Calculated properties

[DFT (r2SCAN)] Cu2ZnAl (Pmm2, No. 25): elastic constant C11 = 191 GPa, elastic constant C12 = 85.8 GPa, elastic constant C13 = 125 GPa, elastic constant C22 = 258 GPa, elastic constant C23 = 81.4 GPa, elastic constant C33 = 178 GPa